First-principles data

indium thallium aluminum antimonide (InTlAl3Sb5) in Imm2, No. 44 / DFT (PBEsol) / incompressibility 48 GPa
CuAl2AsS2 in I-4m2, No. 119 / DFT (PBEsol) / incompressibility 84 GPa
CaSnTe2 in R-3m / DFT (PBEsol) / incompressibility 43 GPa
scandium aluminum nitride (ScAlN2) in P-3m1, No. 164 / PET-OMAD-S (machine-learned potential) / incompressibility 220 GPa
tantalum vanadium nitride (Ta2VN3) in P63/mmc, No. 194 / PET-MAD-S 1.6 (machine-learned potential) / incompressibility 301 GPa
HfVGe4 in C2/m / PET-OMat-S (machine-learned potential) / incompressibility 116 GPa
intermetallic Hf2TaCu in P4/mmm, No. 123 / DFT (PBEsol) / incompressibility 145 GPa
intermetallic MgRuSn in Pmmm, No. 47 / PET-OMat-S (machine-learned potential) / incompressibility 91 GPa
Be2Zn3S4Te in R3m / DFT (PBEsol) / incompressibility 77 GPa
intermetallic SrAu2AlSn in Imm2, No. 44 / PET-OMat-S (machine-learned potential) / incompressibility 59 GPa
cesium rubidium palladium telluride (CsRb3Pd2Te4) in C2, No. 5 / DFT (PBEsol) / incompressibility 23 GPa
intermetallic Zr2NbCo2 in Immm, No. 71 / DFT (PBEsol) / incompressibility 166 GPa
hafnium zirconium lead oxide (Hf2ZrPbO8) in I-4, No. 82 / DFT (PBEsol) / incompressibility 186 GPa
beryllium zinc sulfide (BeZn3S4) in P-43m, No. 215 / PET-OMat-S (machine-learned potential) / incompressibility 74 GPa
intermetallic TiNbVBi in I4/mmm, No. 139 / DFT (PBEsol) / incompressibility 139 GPa
copper scandium zirconium oxide (CuSc2ZrO) in P4/mmm, No. 123 / HSE06 hybrid DFT / incompressibility 122 GPa
intermetallic Pd3In in P63/mmc, No. 194 / PET-MAD-S 1.6 (machine-learned potential) / incompressibility 136 GPa
rubidium palladium fluoride (Rb2PdF5) in P4/mmm, No. 123 / SevenNet-l3i5 (machine-learned potential) / incompressibility 19 GPa
VSTe in R-3m, No. 166 / HSE06+D3(BJ) / incompressibility 40 GPa
intermetallic Ag10InSn in C2/m, No. 12 / PET-OMAD-S (machine-learned potential) / incompressibility 99 GPa
intermetallic Ba2CoIr3Cu2 in Pm, No. 6 / DFT (PBEsol) / incompressibility 89 GPa
intermetallic Pt4Al3Sn5 in P-43m, No. 215 / DFT (PBEsol) / incompressibility 121 GPa
In2Ga3BSb6 in Pmm2, No. 25 / PET-OMat-S (machine-learned potential) / incompressibility 46 GPa
GaSiSb in P-3m1 / DFT-LDA / incompressibility 64 GPa